DFT results

According to hybrid DFT (HSE06), cubic SrRuO3 (pressurized to 7.5 GPa) has a magnetic moment of 0.4 μB per atom. When SrRuO3 (orthorhombic) at ambient pressure is measured, the saturation moment per atom is 0.28 μB (low temperature).